## Mg$_7$SSe$_6$ in Imm2
PBE+D3(BJ) results
m$_e$*: 0.20 m₀